Calculations on TaNbS4 (P-3m1) (1 + 1 superlattice) with r²SCAN+D3(BJ) yield a mean atomic volume of 19.3 Å3/atom.
With TPSS, we obtain for ZrPdPtSi2 (I-4m2) a density of states N(E) averaged over approximately EF ± 0.4 eV of 0.531 states/eV per atom.
Calculations on CdInSbSe (R3m) with PET-OMat-S (machine-learned potential) yield a single-crystal elastic constant C44 of 14.42 GPa, a ν (Hill average) of 0.304, a polycrystalline longitudinal sound velocity of 3.353 km s⁻¹, a vt (polycrystal) of 1.779 km s⁻¹ and a θD from elastic constants of 183.7 K.
With DFT-r2SCAN, we obtain for TaTiSi4 (P2/c) (2/2 SL) a θD from elastic constants of 603.1 K.